Simulation summary

Task: estimate the r²SCAN result for MoPt2-type WPt₂ (remark: not checked against measurements).
Answer: share of the Fermi surface area (open sheets) 96 % and share of the Fermi surface area (closed hole pockets) 4 %

Q: What does r²SCAN give for YPt₂Si₂ (yttrium platinum silicide) (space group I4/mmm) (remark: not checked against measurements; the lattice has imaginary phonons at 295 K in one or more functionals)?
A: The share of the Fermi surface area (open sheets) is 73 % and the share of the Fermi surface area (closed hole pockets) is 27 %.